Simulation summary

r²SCAN gives FePt8Ga2 [C2/m] an avg. Bader charge (Fe) of 1.00 e, an avg. Bader charge (Pt) of -0.37 e and an avg. Bader charge (Ga) of 0.96 e.
r²SCAN predicts that Ca3ScTa3N8 [R-3m] has an avg. Bader charge (Ca) of 1.46 e, an avg. Bader charge (Sc) of 1.86 e, an avg. Bader charge (Ta) of 2.57 e and an avg. Bader charge (N) of -1.74 e.
r²SCAN predicts that CaMg2CrN4 [Pmn2_1, no. 31] has an avg. Bader charge (Ca) of 1.50 e, an avg. Bader charge (Mg) of 1.70 e, an avg. Bader charge (Cr) of 1.85 e and an avg. Bader charge (N) of -1.69 e.
r²SCAN+rVV10 predicts that Sb(SO4)2 [P-3m1] has an avg. Bader charge (Sb) of 2.79 e, an avg. Bader charge (S) of 4.07 e and an avg. Bader charge (O) of -1.37 e.
r²SCAN+rVV10 predicts that CsAuS [Cmcm, no. 63] has an avg. Bader charge (Cs) of 0.81 e, an avg. Bader charge (Au) of -0.06 e and an avg. Bader charge (S) of -0.75 e.
r²SCAN predicts that Ca6Si2Bi [Immm, no. 71] has an avg. Bader charge (Ca) of 1.23 e, an avg. Bader charge (Si) of -1.98 e and an avg. Bader charge (Bi) of -2.18 e.
r²SCAN predicts that Ti3Cu3N [Fd-3m, no. 227] has an avg. Bader charge (Ti) of 1.39 e, an avg. Bader charge (Cu) of -0.74 e and an avg. Bader charge (N) of -1.93 e.
r²SCAN+U predicts that NaCuScCl6 [C2, no. 5] has an avg. Bader charge (Na) of 0.90 e, an avg. Bader charge (Cu) of 1.05 e, an avg. Bader charge (Sc) of 2.02 e and an avg. Bader charge (Cl) of -0.66 e.
r²SCAN+rVV10 gives RbPo [Pbam, no. 55] an avg. Bader charge (Rb) of 0.75 e and an avg. Bader charge (Po) of -0.75 e.
r²SCAN+U predicts that CeCm3(PO4)4 [Cm, no. 8] has an avg. Bader charge (Ce) of 2.28 e, a ⟨q_Bader⟩(Cm) of 2.26 e, an avg. Bader charge (P) of 3.88 e and an avg. Bader charge (O) of -1.54 e.
r²SCAN gives Ba3Au3Sn [C2/m, no. 12] an avg. Bader charge (Ba) of 1.23 e, an avg. Bader charge (Au) of -1.17 e and an avg. Bader charge (Sn) of -0.18 e.
r²SCAN gives NaAmO2 [I4_1/amd, no. 141] an avg. Bader charge (Na) of 0.86 e, an avg. Bader charge (Am) of 1.92 e and an avg. Bader charge (O) of -1.39 e.
r²SCAN gives Pb6Sb6S17 [P21212] an avg. Bader charge (Pb) of 1.13 e, an avg. Bader charge (Sb) of 1.23 e and an avg. Bader charge (S) of -0.83 e.
r²SCAN predicts that Ni5GaB [P4/mmm, no. 123] has an avg. Bader charge (Ni) of -0.03 e, an avg. Bader charge (Ga) of 0.45 e and an avg. Bader charge (B) of -0.28 e.
r²SCAN+rVV10 predicts that Ta2PdSe7 [C2/m] has an avg. Bader charge (Pd) of 0.13 e, an avg. Bader charge (Ta) of 1.85 e and an avg. Bader charge (Se) of -0.55 e.
r²SCAN gives Ca2Ag3InSn4 [P-4m2, no. 115] an avg. Bader charge (Ca) of 1.45 e, an avg. Bader charge (Ag) of -0.56 e, an avg. Bader charge (In) of 0.16 e and an avg. Bader charge (Sn) of -0.35 e.